Computed values

Task: estimate the PBE0-D3(BJ)//ωB97X-D3(BJ) result for the reactant complex of the gas-phase oxidative addition RhCl(CO)2 + SiH2Cl2 → Rh(SiH2Cl)Cl2(CO)2 (singlet) (remark: not checked against measurements).
Answer: enthalpy at 298 K relative to the separated reactants -78.0 kJ/mol

Q: What does PBE0-D3(BJ)//ωB97X-D3(BJ) give for the reactant complex of the gas-phase reaction Ru(cyclo[CHCHCHCHN])(EtCp) + C6H5OH → Ru(OC6H5)(EtCp) + cyclo[CHCHCHCHNH] (singlet; second reactant: a molecular model of a phenolic hydroxyl; surface modeled: an oxidised carbon mask, or a resist) (remark: not checked against measurements)?
A: The enthalpy at 298 K relative to the separated reactants is -53.4 kJ/mol.